{"formula": "a free-standing (001) film of 6 cation layers cut from polar orthorhombic (Pca21) HfO2", "case": "polar axis c, with 1 HF taken up on each face per 26 Å² cell, faces named by its polarization as cut", "xc": "one-shot HSE06 on r2SCAN+rVV10 orbitals and geometries", "remark": "not checked against measurements; the film left that phase as it relaxed, and what it became depends on the search", "surface excess energy per unit area relative to the parent crystal and gaseous HF at 0 K, averaged over both sides [J/m²]": 0.199, "E_rel w.r.t. monoclinic P21/c bulk and HF(g) at 0 K [meV per cation]": 126.2}